[r²SCAN] monoclinic Ni8 Pd1 Pt6 (C2/m): states at Fermi level with spin-orbit coupling = 0.99 per eV per atom
[r²SCAN] cubic B1 Mn2 Pt6 (Fm-3m): permittivity at 633 nm (ε1) = -3.6, permittivity at 633 nm (ε2) = 33
[r²SCAN] monoclinic Nb4 Ta2 Ti5 (C2/m): plasma frequency = 3.44 eV, rms Fermi velocity = 2.33 ×10⁵ m/s, resistivity times mean free path = 10.6 ×10⁻¹⁶ Ω m², lowest plasma frequency = 2.48 eV, highest plasma frequency = 4.27 eV, resistivity times mean free path along best axis = 7.02 ×10⁻¹⁶ Ω m²
[r²SCAN] orthorhombic As1 Ba1 H1 Li2 (Cmcm): energy above hull = 0.0 meV/atom, cohesive energy = 2.99 eV/atom, density = 4.01 g/cm³